Calculated properties

| crystal | system | theory | remark | nearest surface Rh distance from adsorbate Al [Å] | shortest adsorbate-surface Al-Al bond length [Å] | nearest surface Rh distance from adsorbate C [Å] | nearest surface Al distance from adsorbate Cl [Å] | maximum Al–C bond distance in the adsorbate [Å] | Al–Cl bond length in the adsorbate [Å] |
|---|---|---|---|---|---|---|---|---|---|
| Al(CH3)2Cl adsorbed on Al/Rh-terminated RhAl(110) precovered with 5.9 Cl per nm² | 1.01 nm² cell | rev-vdW-DF2 | the layer rearranges into a higher form than its reference, and a lower one may exist; an adsorbed state may be short-lived | 2.56 | 2.88 | 2.29 | 2.43 | 2.15 | 2.31 |